elementary step Si2H6* → SiH3SiH2* + H* on the Si-terminated (011) surface of IrSi (axes b < a < c) by r²SCAN+rVV10//rev-vdW-DF2 (remark: the same calculation in rev-vdW-DF2 missed its lab check; it probably has a faster way to split) -> barrier height from the adsorbed reactant to the transition state 0.14 eV, E_a,app (from the gas-phase reactant) -0.39 eV
gas-phase ion-pair formation e⁻ + AlH(NHMe) → AlH⁻ + NHMe⁺ (rearranged) + e⁻ by r²SCAN-D4//ωB97X-D3(BJ) (remark: not checked against measurements) -> thermochemical threshold E_th(0 K) 8.67 eV
dissociation of adsorbed SiH2F2 into SiH2F* and F* on Si-terminated t-MoSi2(112) (tetragonal) by r²SCAN+rVV10//rev-vdW-DF2 (remark: not checked against measurements) -> reaction energy with each species adsorbed separately -1.01 eV
rearranged model of F-containing a-Al2O3 with O replaced at an areal density of 0.9 nm⁻² by 2 F per O, surface unit cell of 1.11 nm² by rev-vdW-DF2//r²SCAN+rVV10 (remark: one patch of a glass that a learned potential made) -> E_vac(modified) − E_vac(unmodified), each relative to the potential deep in the slab -0.02 eV